Simulation summary

At the DFT (PBEsol) level, D019 Fe<sub>3</sub>Ga (space group P6<sub>3</sub>/mmc) (+3% biaxial strain in (0001), no Poisson relaxation) shows a mean distance to the nearest neighbour of 2.518 Å, a shortest distance from Ga to its first shell of neighbours of 2.600 Å and a longest distance from Ga to its first shell of neighbours of 2.624 Å.
According to DFT (PBEsol), Ga1 In6 P7 (space group R3) has a shear modulus (Hill average) of 34.52 GPa, a Young's modulus (Hill average) of 88.76 GPa, an elastic constant C11 of 122.2 GPa, an elastic constant C12 of 46.12 GPa and an elastic constant C13 of 38.55 GPa.